Al2Ga3As4Sb in R3m, No. 160, under biaxial strain of +0.8% in the (0001) plane / PBEsol / E_strained − E_unstrained 1.277 meV/atom / ⟨σ∥⟩ (tension positive) 1.119 GPa
Al3CuCoRu in Amm2, No. 38, uniaxial strain ε = +1.2% along [100] / CHGNet 0.3.0 (machine-learned potential) / E_strained − E_unstrained 0.517 meV/atom / uniaxial stress σ (positive in tension) 1.029 GPa